First-principles data

hexagonal La2O3 in P-3m1, Y on La's site next to Zr on La's site, charge 0, spin 1/2, about Cs symmetry, nucleus: La with 7 O at 2.38 to 2.68 Å, 4.0 Å from the atom with the most spin, mean of 2 alike
functional: r2SCAN on HSE06 geometries
remark: this charge is never the stable one; the isotropic part lacks core polarization
isotropic ¹³⁹La hyperfine coupling a: 15.2 MHz
axial ¹³⁹La hyperfine coupling b (A∥ = a + 2b): 0.46 MHz

reaction SiF4* → SiF3* + F* on Si-terminated PtSi(011) (axes b < a < c) precovered with 10.1 Si per nm², 1.58 nm² cell
functional: rev-vdW-DF2
remark: not checked against measurements
reaction energy (each species adsorbed separately): -0.71 eV

elementary step SiH4* + I* → SiH3* + HI* on hexagonal MoSi2(10-11) with Si termination
functional: rev-vdW-DF2
remark: not checked against measurements; the surface itself rearranges
reaction energy (each species adsorbed separately): 0.68 eV

α-alumina in R-3c, no. 167, Mg–Y defect pair (Mg_Al–Y_Al), charge +2, spin 3/2, about C1 symmetry, nucleus: Y with 8 O at 2.07 to 3.00 Å, part of the defect, 3.05 Å from the atom with the most spin
functional: hybrid DFT (HSE06)
remark: the isotropic part lacks core polarization
isotropic ⁸⁹Y hyperfine coupling a: -7.07 MHz
axial ⁸⁹Y hyperfine coupling b (A∥ = a + 2b): -1.32 MHz

amorphous 3:2:1 indium-gallium-zinc oxide, O atom (bonded to 1 In, 1 Ga and 1 Zn; 3.98 Å from the defect) at an O vacancy (charge 0; the missing O was bonded to 2 In, 1 Ga and 1 Zn; nearest metals Zn at 1.5 Å, Ga at 1.7 Å, In at 2.2 Å, In at 2.7 Å and In at 3.2 Å)
functional: DFT (r2SCAN)
remark: such values missed their lab check; a learned potential made the glass
quadrupole coupling C_Q of ¹⁷O: 6.66 MHz
field-gradient asymmetry η: 0.53

clean Si(001)-2×1 with −3.0% in-plane biaxial strain, reaction Ga (second layer) + Si (top layer) → Ga (top layer) + Si (second layer) (direct exchange between the top two layers; the two bonded atoms swap places directly, with no adatom or vacancy to help), 2.22 nm² cell
functional: RPBE//r2SCAN+rVV10
remark: not checked against measurements; the reference surface relaxed to a lower form
activation barrier: 0.65 eV

amorphous In-Ga-O with In:Ga = 2:1, Ga atom (with a share of the trapped electrons; neighbours O at 1.85, 1.88 and 1.90 Å; nearest metal In at 2.62 Å; 2.1 Å from the defect) at an O vacancy holding one H (charge -1; as H on metal; the missing O was bonded to 1 In and 2 Ga; nearest metals In at 1.5 Å, Ga at 2.1 Å, Ga at 2.1 Å, In at 3.2 Å and Ga at 3.4 Å)
functional: HSE06 on r2SCAN geometries
remark: such values missed their lab check; a learned potential made the glass; the structure isn't a minimum in HSE06; it may ionize in a larger cell; metals trap two of the electrons, and in HSE06 such forms are almost never as stable as charge +1
quadrupole coupling C_Q of ⁷¹Ga: -11.2 MHz
field-gradient asymmetry η: 0.57

the reaction WH2Cp2* → WHCp2* + H* on W(110)
functional: harmonic transition-state theory on r2SCAN+rVV10//rev-vdW-DF2
remark: the same calculation in rev-vdW-DF2 missed its lab check on barriers; an adsorbate's ring lies on the surface, and has nearly left its metal; it probably has a faster way to split
log10 of the forward rate constant in s⁻¹ (200 °C): 12.0
log10 of the forward rate constant in s⁻¹ (300 °C): 12.3
log10 of the forward rate constant in s⁻¹ (400 °C): 12.5
log10 of the backward rate constant in s⁻¹ (300 °C, per site at unit coverages): 9.0

wurtzite GaN in P63mc, Ca on Ga's site next to a vacancy of N, charge +1, spin 1/2, about Cs symmetry, nucleus: N with 4 Ga at 1.90 to 1.97 Å, 1.9 Å from the atom with the most spin, mean of 2 alike
functional: hybrid DFT (HSE06)
isotropic ¹⁴N hyperfine coupling a: 6.81 MHz
axial ¹⁴N hyperfine coupling b (A∥ = a + 2b): 1.71 MHz
quadrupole coupling eQVzz/h of ¹⁴N: 0.77 MHz
field-gradient asymmetry η: 0.44
net spin on the atom (in its Voronoi cell): 0.033 electrons
net s spin on the atom (in its PAW sphere): 0.003 electrons

β-Si3N4(10-10) with 4.5 NH2 and 4.5 NH per nm², etch step (*N)3Si(NH2) + HF(g) + HF(g) → (*N)3SiF + HF(g) + NH3(g) (HF replacing NH2, with a second HF as the proton's relay), 1.32 nm² cell
functional: HSE06-D3(BJ)//r2SCAN+rVV10 with a ωB97M-V cluster correction
remark: r2SCAN+rVV10 missed its lab check on barriers; a higher saddle may lie on the way; the saddle covers only a later part of the step; the saddle covers only part of the step
activation barrier (from the adsorbed state): 1.03 eV
transition-state energy (relative to the separated reactants): -0.71 eV
reverse barrier (from the adsorbed products): 1.12 eV

adsorbed COOH on the ruthenium (0001) surface already bearing 1.9 methylcyclopentadienyl groups per square nanometer, 1.59 nm² cell
functional: optB88-vdW//rev-vdW-DF2
remark: the same calculation in rev-vdW-DF2 missed its lab check on clean surfaces; the clean surface's cell may differ in width
change in adsorption energy from the clean surface (positive if weaker): -0.18 eV

ZnTe in F-43m, Sb on Zn's site, net spin 1 μB at charge +2 and 0 μB at charge +1
functional: HISS
remark: such values missed their lab check
emission width at 0 K (electron capture at charge +2): 0.15 eV